Simulation summary

Within r2SCAN ΔSCF on r2SCAN+rVV10 geometries, an F atom (bonded to Mo; accepting an H bond from O; one of 5 alike) of intact adsorbed MoF6 on hydroxylated wurtzite ZnO(0001), with 5.6 bridging OH per nm² (coverage 0.92 per nm²) (remark: its lab check passed, but had no case like this; the slab has an unscreened polarization field; partly dissociated, with a bond stretched by over 18%; the slab's own field lowers the top's lines by roughly 0.2 eV against the substrate's; a bond of the surface opens) is found to have a F 1s binding energy (referenced to the vacuum level of the adsorbate-free surface, calibrated to one measured line) of 687.69 eV.

An added F atom (bonded to 1 Al at 1.71 Å and 1 Ta at 2.18 Å with an angle of 141°; 2.0 Å into the amorphous Al2O3 from the electrode's outer plane) at interstitial F (2.0 Å into the amorphous Al2O3 from the electrode's outer plane) in a stack of TaN(001)–amorphous Al2O3–TaN(001) junction with O added at an areal density of 4.8 nm⁻² was studied in PBEsol ΔSCF on r2SCAN geometries (remark: atoms' shifts narrowly missed their lab check; one small model of the interface; the stack has a lower, rebuilt form; the oxide's binding energies are probably too high), where its F 1s CEBE (zero at E_F, scale calibrated to one measured line) equals 686.23 eV.